DFT results

NiSi2(110) (Fm-3m) grown on ZnS(110) (F-43m) by r2SCAN+rVV10 => shortest nearest-neighbor distance across the interface 2.27 Å, interface dipole potential 0.108 eV
Ga2Se3(010) (Cc) grown on InTaO4(110) (P2/c) by r2SCAN+rVV10 => ideal work of separation 1.21 J/m2, shortest nearest-neighbor distance across the interface 1.87 Å, interface dipole potential -0.0760 eV
MoO3(100) (Pnma) grown on Rb2S3(010) (Cmc2_1) by r2SCAN+rVV10 => ideal work of separation 0.718 J/m2, shortest nearest-neighbor distance across the interface 2.91 Å, interface dipole potential 4.08 eV
RbF(100) (Fm-3m) grown on Sc2Se3(001) (Fddd), lattice match 2 by r2SCAN+rVV10 => ideal work of separation 0.676 J/m2, shortest nearest-neighbor distance across the interface 1.98 Å, interface dipole potential -2.53 eV
CuAlO2(01-12) (R-3m) grown on C(100) (Fd-3m) by r2SCAN+rVV10 => shortest nearest-neighbor distance across the interface 1.41 Å
Na(100) (Im-3m) grown on BaZrO3(100) (Pm-3m) by r2SCAN+rVV10 (remark: this method failed a lab check: work of separation) => ideal work of separation 0.835 J/m2
Ti2C(100) (Fd-3m) grown on SiC(100) (F-43m) by r2SCAN+rVV10 => shortest nearest-neighbor distance across the interface 1.54 Å, interface dipole potential -2.23 eV
rhombohedral CaHfO3 [R3c] by DD-RSH-CAM with spin-orbit coupling => calculated difference between the lowest direct and fundamental band gaps (E_dir − Eg) in DD-RSH-CAM 0.05 eV
rhombohedral Rb2CaHf3O8 [R-3m] by HSE06 => calculated minimum direct energy gap 5.79 eV, calculated band gap with SOC 5.74 eV
PtSeS on WS2 by r2SCAN+rVV10 with HSE06 band edges (remark: this method failed a lab check: barrier for holes) => valence band step from the top layer to the bottom layer 0.838 eV
yttrium in copper at 500 K by r2SCAN => free energy of solute segregation to grain boundaries -1.46 eV, most negative segregation energy -1.65 eV, solute misfit volume 16.6 Å³
C2/m HgCdO2(100) on Fd-3m Si(111) by r2SCAN+rVV10 with HSE06 band edges => valence band step from the substrate to the film -0.829 eV, conduction band step from the substrate to the film -0.0945 eV
CuI(110) (F-43m) grown on Ba4Ta2O9(10-10) (P6_3/m) by r2SCAN+rVV10 => ideal work of separation 0.488 J/m2, shortest nearest-neighbor distance across the interface 1.89 Å, interface dipole potential 1.80 eV
Fm-3m Pt(110) on Fm-3m Rb2PtCl6(110) by r2SCAN+rVV10 => shortest nearest-neighbor distance across the interface 2.29 Å, interface dipole potential 0.121 eV
KH(100) (Fm-3m) deposited on BaO(100) (Fm-3m) by r2SCAN+rVV10 with HSE06 band edges => valence band step from the substrate to the film -0.326 eV, conduction band step from the substrate to the film 0.953 eV
Pm-3m PdCu3(110) on F-43m CuI(110) by r2SCAN+rVV10 => shortest nearest-neighbor distance across the interface 2.38 Å, interface dipole potential -0.422 eV